Computed values

Crystal	System	Functional	Remark	E$_{onset}$(with defect) − E$_{onset}$(without defect) for the same atom's O K-edge absorption [eV]	E$_{centroid}$(with defect) − E$_{centroid}$(without defect) for the same atom's O K-edge absorption [eV]
a-InGaZnO$_4$ obtained at a quenching rate of 3 K ps⁻¹	O atom (neighbours Ga at 1.90 Å (which has 4 O), Zn at 1.95 Å (4 O), In at 2.18 Å (5 O), In at 2.36 Å (6 O); 2.63 Å from the defect) at an O vacancy (charge 0; the missing O was bonded to 1 In, 1 Ga and 2 Zn; nearest metals Ga at 1.5 Å, Zn at 1.5 Å, In at 2.2 Å, Zn at 2.5 Å and Zn at 3.6 Å)	r2SCAN with a full core hole	such values missed their lab check; a learned potential made the glass	-0.33	-0.18
amorphous indium gallium zinc oxide with an atomic ratio of In:Ga:Zn = 1:3:2	O atom (neighbours Ga at 1.86 Å (which has 4 O), Ga at 2.04 Å (5 O), Zn at 2.14 Å (5 O), In at 2.41 Å (6 O); 2.33 Å from the defect) at an O vacancy (charge +2; the missing O was bonded to 2 Ga and 1 Zn; nearest metals Ga at 2.0 Å, Zn at 2.2 Å, Ga at 2.2 Å, Ga at 2.9 Å and Ga at 2.9 Å)	r2SCAN with a full core hole	such values missed their lab check; a learned potential made the glass	0.19	-0.11